Computed values

According to r2SCAN+SOC, Au5Al3 (space group Cmmm, #65) has a DOS within ~0.2 eV of E_F of 0.209 states/eV per atom.
According to WC, Zr2MoAu (space group Fm-3m, #225) has a DOS within ~0.2 eV of E_F of 0.793 states/eV per atom and a ⟨v_F⟩ of 4.185 10⁵ m/s.
At the DFT-LDA level, beta-titanium tribromide (at 1 GPa) (remark: doubtful: the average over energy may be far from the value at the Fermi level itself, and can even change the other way) shows a DOS within ~0.2 eV of E_F of 1.139 states/eV per atom.
According to WC, Pt5Au (space group P4/mmm, #123) has a DOS within ~0.2 eV of E_F of 1.497 states/eV per atom.
At the vdW-DF3-opt2 level, NiCu2Si (space group I4/mmm, #139) shows a DOS within ~0.2 eV of E_F of 0.354 states/eV per atom, a ⟨v_F⟩ of 6.507 10⁵ m/s, a Voigt–Reuss–Hill shear modulus of 50.69 GPa, a Young's modulus E in the Hill approximation of 139.0 GPa, a c11 of 221.5 GPa and a c12 of 202.9 GPa.
At the r2SCAN meta-GGA level, B2 cadmium oxide shows a DOS within ~0.2 eV of E_F of 0.282 states/eV per atom, a ⟨v_F⟩ of 1.454 10⁵ m/s and a ΔE relative to the ZB phase of 324.1 meV per atom.
According to mBEEF, HfZrTi2Si4 (space group Pm, #6) has a DOS within ~0.2 eV of E_F of 0.253 states/eV per atom.
At the GGA-PBEsol level, MoCu5 (space group Cmmm, #65) (on the lattice of MoNi5) shows a DOS within ~0.2 eV of E_F of 0.920 states/eV per atom.
According to r2SCAN meta-GGA, Mo6GaSb (space group Pm-3, #200) has a DOS within ~0.2 eV of E_F of 0.486 states/eV per atom.
According to GGA-PBEsol, GeIn2S2Te2 (space group R3m, #160) (on the lattice of SnIn2S2Te2) has a DOS within ~0.2 eV of E_F of 0.291 states/eV per atom.
According to WC, ReB2 (rhenium diboride) (space group R-3m, #166) has a DOS within ~0.2 eV of E_F of 0.287 states/eV per atom.
At the rVV10 level, Sn3S5Se (space group P3m1) (remark: doubtful: it relaxed to a cell whose proportions differ from the given one's by over 8%) shows a DOS within ~0.2 eV of E_F of 0.256 states/eV per atom.
According to WC, Y3RhZn2 (space group P4/mmm, #123) has a DOS within ~0.2 eV of E_F of 0.711 states/eV per atom.
At the GGA-PBEsol level, Ti2Cr (space group Cmcm, #63) (-1.5% biaxial strain in the (001) plane, other dimensions held) shows a DOS within ~0.2 eV of E_F of 1.335 states/eV per atom, a ΔE vs. the undeformed cell of 6.422 meV per atom and an average in-plane stress (tensile positive) of -5.063 GPa.
At the DFT-LDA level, Mo2Cr3Fe (space group R-3m, #166) (+3% uniaxial strain along [11-20]) shows a DOS within ~0.2 eV of E_F of 1.472 states/eV per atom, a ΔE vs. the undeformed cell of 9.312 meV per atom and a σ (uniaxial, tension positive) of 7.952 GPa.
At the DFT-LDA level, Hf2CuIn (space group P4/mmm, #123) shows a DOS within ~0.2 eV of E_F of 0.666 states/eV per atom and a ⟨v_F⟩ of 3.393 10⁵ m/s.
According to rSCAN, ordered Ba0.5Sr0.5Zn (space group P4/mmm, #123) has a DOS within ~0.2 eV of E_F of 0.658 states/eV per atom and a ⟨v_F⟩ of 4.981 10⁵ m/s.
At the r2SCAN+rVV10 level, SnTaF6 (space group Fm-3m) shows a DOS within ~0.2 eV of E_F of 1.533 states/eV per atom.
At the AM05 level, V3Al4 (space group Immm, #71) shows a DOS within ~0.2 eV of E_F of 0.797 states/eV per atom.
At the HISS level, ScCu4Zn (space group F-43m) shows a DOS within ~0.2 eV of E_F of 0.361 states/eV per atom.
According to GGA-PBEsol, Pd2AgSn (space group Fm-3m, #225) has a DOS within ~0.2 eV of E_F of 0.382 states/eV per atom, a ⟨v_F⟩ of 9.397 10⁵ m/s, a Voigt–Reuss–Hill shear modulus of 24.51 GPa, a Young's modulus E in the Hill approximation of 69.88 GPa, a c11 of 158.6 GPa and a c12 of 154.6 GPa.
According to rev-vdW-DF2, kotulskite (palladium monotelluride) (+1% biaxial strain in the (0001) plane, other dimensions held) has a DOS within ~0.2 eV of E_F of 0.553 states/eV per atom, a ⟨v_F⟩ of 5.515 10⁵ m/s, a ΔE vs. the undeformed cell of 3.139 meV per atom and an average in-plane stress (tensile positive) of 2.113 GPa.
According to r2SCAN meta-GGA, PdAuIn2 (space group P-3m1) (+3% biaxial strain in the (0001) plane, other dimensions held) has a DOS within ~0.2 eV of E_F of 0.408 states/eV per atom, a ⟨v_F⟩ of 9.482 10⁵ m/s, a ΔE vs. the undeformed cell of 20.73 meV per atom and an average in-plane stress (tensile positive) of 4.769 GPa.
According to r2SCAN+rVV10, VSe2 (vanadium diselenide) (space group P63/mmc, #194) (on the lattice of VS2) has a DOS within ~0.2 eV of E_F of 0.188 states/eV per atom, a degree of spin polarisation around E_F of -21.46 % and a largest atomic spin magnetic moment of 0.956 μ_B.